Computed values

At the r²SCAN level, the W Σ3 (112)[1-10] symmetric tilt grain boundary (bcc) (tensile loading along the GB normal, 0 K, lateral cell constrained, 20 sites, minimum in-plane width 2.7 Å, GBs 13 Å apart, E_cut = 450 eV, strain referred to the clean bicrystal length) (remark: not fully relaxed) shows a maximum void radius under 27% tensile strain, atomic radii not subtracted of 3.3 Å and a largest in-plane relative displacement of adjacent atoms at 27% strain of 1.0 Å.
At the r²SCAN level, the Σ3 (22-1)/(001)[1-10] asymmetric tilt grain boundary in fcc Cu (tensile loading along the GB normal, 0 K, lateral cell constrained, 42 sites, minimum in-plane width 2.5 Å, GBs 13 Å apart, E_cut = 450 eV, strain referred to the clean bicrystal length) (remark: not fully relaxed) shows a maximum void radius under 21% tensile strain, atomic radii not subtracted of 2.5 Å and a largest in-plane relative displacement of adjacent atoms at 21% strain of 0.4 Å.
According to r²SCAN, the Σ = 5 (210) symmetric tilt boundary about [001] in fcc aluminum decorated with substitutional bismuth (1 Bi per 0.18 nm² of GB, tension ⊥ GB, 0 K, fixed lateral cell, 32-site bicrystal, min. lateral size 4.0 Å, GB–GB distance 15 Å, ε = 0 at the clean bicrystal's length) (remark: not fully relaxed) has a maximum void radius under 24% tensile strain, atomic radii not subtracted of 3.2 Å and a largest in-plane relative displacement of adjacent atoms at 24% strain of 5.6 Å.